Computed values

Crystal & Symmetry & Theory & Calculated band-gap energy [eV] \\
\hline
Y₂SrSi₃O₁₀ & P1̄, no. 2 & HSE06 & 6.8 \\